DFT results

We ran r²SCAN on SrBaPBr (R3m) and found that its low-frequency dielectric constant is 12.1.
When Al4CO4 (Cmc2_1) is calculated with GGA-PBEsol, the low-frequency dielectric constant is 6.3.